Calculated properties

* InN (P63mc) with Te on 2.78% of the N sites (8.9×10²⁰ cm⁻³), periodic array of neutral dopants, at the undoped r2SCAN lattice, no spin-orbit coupling: HSE06 on r2SCAN geometries (remark: this method missed its lab check) c-axis optical effective mass of the undoped host at the same electron density in the rigid-band approximation 0.361 m₀, optical effective mass normal to c of the undoped host at the same electron density in the rigid-band approximation 0.396 m₀
* Ga-doped Si3Ge (P-4m2, 1.56% of Ge sites substituted, 1.9×10²⁰ cm⁻³), non-SOC calculation, ordered alloy host at its undoped r2SCAN lattice constants, periodic neutral impurity array: TASK on r2SCAN geometries (remark: the same calculation in HSE06 missed its lab check) rigid-band c-axis hole optical mass of the dopant-free host at the same carrier concentration 0.283 m₀, optical effective mass perpendicular to the c axis of the undoped host in the rigid-band approximation at the same hole concentration 0.288 m₀
* Cd-substituted GaAlAs2 (P-4m2, 12.5% of the Ga sublattice, dopant concentration 1.4×10²¹ cm⁻³), non-SOC calculation, ordered alloy host at its undoped r2SCAN lattice constants, periodic neutral impurity array: HSE06 on r2SCAN geometries (remark: this method missed its lab check) rigid-band c-axis hole optical mass of the dopant-free host at the same carrier concentration 0.493 m₀, optical effective mass perpendicular to the c axis of the undoped host in the rigid-band approximation at the same hole concentration 0.495 m₀
* wurtzite CdS (P6₃mc) containing 1.2×10²¹ cm⁻³ of Cl on the S site (6.25% substitution), neutral dopants in a periodic supercell, lattice constants fixed at the undoped r2SCAN+rVV10 values, without SOC: TASK on r2SCAN geometries (remark: the same calculation in HSE06 missed its lab check) c-axis optical effective mass of the undoped host at the same electron density in the rigid-band approximation 0.495 m₀, optical effective mass normal to c of the undoped host at the same electron density in the rigid-band approximation 0.549 m₀
* 2H-WS2 (P63/mmc) with Cl on 6.25% of the S sites (2.3×10²¹ cm⁻³), bulk layered crystal, periodic array of neutral dopants, at the undoped r2SCAN+rVV10 lattice, site symmetry 3m, no spin-orbit coupling: r2SCAN on r2SCAN+rVV10 geometries (remark: the same calculation in HSE06 missed its lab check; another form is close in energy, and other methods may prefer it) c-axis optical effective mass of the undoped host at the same electron density in the rigid-band approximation 0.756 m₀, optical effective mass normal to c of the undoped host at the same electron density in the rigid-band approximation 0.600 m₀
* Se-site-doped 2H-MoSe2 (P63/mmc) with an atomic ratio P/(Se + P) of 1% (3.2×10²⁰ cm⁻³), bulk layered structure, periodically repeated neutral impurities, r2SCAN+rVV10 lattice of the pure host, spin-orbit coupling not included: r2SCAN on r2SCAN+rVV10 geometries (remark: the same calculation in HSE06 missed its lab check) rigid-band c-axis hole optical mass of the dopant-free host at the same carrier concentration 1.24 m₀, optical effective mass perpendicular to the c axis of the undoped host in the rigid-band approximation at the same hole concentration 0.864 m₀